Computed values

crystal	symmetry	functional	high-frequency dielectric constant ε_∞ (r2SCAN)
Ag2S3	Fdd2	r²SCAN	7.10